| Crystal | Symmetry | Functional | Remark | Total-energy difference E − E(ordered Amm2) [meV atom⁻¹] |
|---|---|---|---|---|
| Sn2GeSi5 | P1 | MS2 | doubtful: it includes the strain energy of another functional's geometry | 6.062 |
| Ta3NbRu2 | P1 | r2SCAN+SOC | doubtful: it includes the strain energy of another functional's geometry | -1.020 |